Simulation summary

step in which adsorbed Rh(CH2CHCH2)(CO)2 and adsorbed O react to give adsorbed Rh(CO)2 and adsorbed CH2CH(CH2)O on Rh(211) by optB88-vdW//rev-vdW-DF2 (remark: the same calculation in rev-vdW-DF2 missed its lab check; a lower path, on which other bonds change too, may exist) -> activation energy relative to the separately adsorbed reactants 2.32 eV
the reaction MoH(EtCp)* → Mo(EtCp)* + H* on Mo(110) by optB88-vdW//rev-vdW-DF2 (remark: this method puts whole depositions too far uphill) -> surface reaction energy ΔE, each adsorbate in its own cell 0.06 eV